HISS predicts that TaRuFeTl (#216) (remark: doubtful) has a computed direct gap E$_{g}$,dir of 1.394 eV.

GGA-PBEsol gives ZrNiSi3 (Cmmm) an E$_{f}$ of -0.71 eV atom⁻¹.

DFT-LDA gives HfMnRhFe (#216) a density of states N(E) averaged over approximately E$_{F}$ ± 0.2 eV of 0.799 states/eV per atom, an average Fermi velocity of 2.205 10⁵ m/s, a spin polarization near the Fermi level of 32.62 % and a maximum spin magnetic moment on a single atom of 3.163 Bohr magnetons.

GGA-PBEsol gives W$_{2}$MoCo$_{3}$ (#25) (at 6 GPa) an average volume per atom of 12.6 Å³ per atom.